compound  symmetry  method  result
Sr2Pd7Al12  #174  r2SCAN meta-GGA  lightness in the CIE L*a*b* color space 78; colour parameter a* 3; CIE b* 6; metric chroma C*_ab 7
PaTe2Cl2  #12  r2SCAN+rVV10  Fermi-level density of states g(E_F) in the presence of SOC 0.51 per eV per atom
YBiO3  #12  r2SCAN meta-GGA  average Bader volume of Y 13.0 Å^3; average Bader volume of Bi 21.2 Å^3; average Bader volume of O 15.6 Å^3
La3Pd2Ga3  #189  r2SCAN meta-GGA  zz component of the La electric-field-gradient tensor in its principal axis system -7.30 ×10²¹ V/m²; η of the EFG at La 0.57; absolute value of the nuclear quadrupole coupling constant of lanthanum 36.4 MHz; maximum lanthanum nuclear quadrupole resonance (NQR) frequency 7.52 MHz; zz component of the Pd electric-field-gradient tensor in its principal axis system 13.5 ×10²¹ V/m²; η of the EFG at Pd 0.00